Simulation summary

monoclinic HfO2, interstitial Cu atom adjacent to Hf-site La (Cu_i–La_Hf), total spin moment of 0 μB in the +2 charge state and 1 μB in the +1 charge state, with a metastable structure in the +1 charge state by HISS → generalized coordinate change ΔQ, charge states +2/+1 2.05 amu^½ Å, maximum ionic displacement between the +2 and +1 charge states 0.12 angstrom
the aqueous equilibrium [Zr(OH)4(H2O)2] + C4H6O5 ⇌ [Zr(C4H4O5)(OH)2(H2O)2] + 2 H2O, ligand, in any protonation state: L-malate by LC-ωPBE-D3(BJ)/SMD//B3LYP-D4 with no outer waters (remark: not checked against measurements, and ωB97M-V/SMD's mean absolute error on binding constants is 9.3 log units) → decimal logarithm of the equilibrium constant K at 25 °C 10.7